Calculated properties

At the r²SCAN level, Pt2Si (space group I4/mmm) (at 6 GPa) shows a DOS within ~0.2 eV of E$_F$ of 0.236 states/eV per atom, a mean magnitude of the group velocity on the Fermi surface of 11.07 10⁵ m/s, a polarization-averaged intraband plasma energy of 7.453 eV, an ω$_p$ (basal plane) of 6.224 eV, a Drude plasma frequency for light polarized along c of 9.442 eV and a ⟨ρλ⟩ (orientational average) of 10.77 10⁻¹⁶ Ω m².

At the GGA-PBEsol level, YGa$_2$ (space group P6/mmm, hexagonal) (under biaxial strain of +2.4% in the (0001) plane) shows a lowest zone-center optical phonon frequency (negative if imaginary) of 38.16 cm-1.

At the GGA-PBEsol level, B2 CoAl (space group Pm-3m) (at 15 GPa) shows a computed VBM–CBM gap of 0.00 eV. Measurements on CoAl (Pm-3m) at ambient pressure find a band gap of 0 eV (metallic, no gap).

At the GGA-PBEsol level, WMoCuAl$_5$ (space group P4/mmm, tetragonal) shows a lowest zone-center optical phonon frequency (negative if imaginary) of 97.18 cm-1.

According to bond-order (force field), sphalerite-type CdSe (+1% biaxial strain parallel to (001), zero out-of-plane strain) has an elastic strain energy of 2.010 meV/atom and a mean in-plane stress σ$_∥$ (positive = tensile) of 1.097 GPa.

At the GGA-PBEsol level, Ba$_2$AlTaO$_6$ (space group Fm-3m, cubic) shows a Hill shear modulus of 105.0 GPa, a Young's modulus E in the Hill approximation of 262.9 GPa, an isotropic Poisson ratio (VRH) of 0.251, a longitudinal sound velocity v$_l$ (polycrystalline) of 6.419 km s⁻¹ and a v$_t$ (polycrystal) of 3.699 km s⁻¹.

According to GGA-PBEsol, CsCl-type MgRh has a DOS within ~0.4 eV of E$_F$ of 0.816 states/eV per atom, a Hill shear modulus of 65.41 GPa, a Young's modulus E in the Hill approximation of 167.9 GPa, an elastic stiffness constant C$_{11}$ of 190.3 GPa, an elastic stiffness constant C$_{12}$ of 99.08 GPa and an elastic stiffness constant C$_{44}$ of 83.30 GPa.

According to B3PW91, B1 PbSe (under 6 GPa) has a computed VBM–CBM gap of 0.33 eV. In the lab, PbSe (Fm-3m) at ambient pressure shows a band gap of 0.28 eV (300 K).

According to rSCAN, Hf2Si (space group I4/mcm) (remark: doubtful: it includes the strain energy of another functional's geometry) has an E$_f$ of -0.79 eV atom⁻¹. Measurements on it find a formation enthalpy of -190 kJ/mol (298 K).

At the TPSS level, NaSbF$_6$ (space group Fm-3m, cubic) (+3% axial strain along [111] at fixed cross-section) (remark: doubtful) shows a directionally averaged hole effective mass (harmonic mean) of 6.019 m₀.

According to GGA-PBE, KTaO$_3$ (space group Pm-3m, cubic) (under 20 GPa) has a CBM effective mass of 0.38 m₀. Measurements on KTaO3 (perovskite, Pm-3m) at ambient pressure find an electron mass of 0.8 m_e (density-of-states, Seebeck coefficient).

At the GGA-PBEsol level, NiAs-type ScTe (space group P63/mmc) (-2.4% uniaxial strain along [0001]) (remark: without LO-TO splitting) shows a top zone-centre optical mode of 230 cm-1.